V₃SiB₅ (Cmcm) by PBE → net magnetization 0.0 Bohr magnetons per atom
BaUTiO₆ (P4/nmm) by r²SCAN+U → net magnetization 0.0 Bohr magnetons per atom
ReO3 (Fd-3m) by PBE → net magnetization 0.2 Bohr magnetons per atom
La₂GdAs₂ (R3̄m) by r²SCAN → net magnetization 0.1 Bohr magnetons per atom
disodium diselenide (P6₃/mmc) by r²SCAN → net magnetization 0.0 Bohr magnetons per atom
FeCr2Br6 (Cc) by r²SCAN+U+rVV10 → net magnetization 0.0 Bohr magnetons per atom
LuTa₄B₄ (Immm) by PBE → net magnetization 0.0 Bohr magnetons per atom
MgCo₆P₄ (P6̄m2) by r²SCAN → net magnetization 0.2 Bohr magnetons per atom